Calculated properties

baddeleyite-type NbON in P21/c, F on O's site, in equilibrium with the phases into which the crystal would decompose / r2SCAN with HSE06 band edges (remark: further charges may be stable) / energy of defect formation with the Fermi level at the gap centre -0.57 eV
V4Rh5Pt4 in I4/m / r2SCAN + SOC / magnetic anisotropy energy density 0.029 MJ/m³ / magnetocrystalline anisotropy energy 0.0082 meV per magnetic atom